Formula, Space group, Theory, Softest optical mode frequency at q = 0 (negative if unstable) [cm-1]
LaAlSe2, Pmn21, PET-OMat-S (machine-learned potential), 59.17
HfGaSe, P4/nmm, HSE06 hybrid DFT, 88.62
LaV2Si2C, P4/mmm, PET-OMAD-S (machine-learned potential), 146.3
Pd2AgSn2, #164, WC, 82.22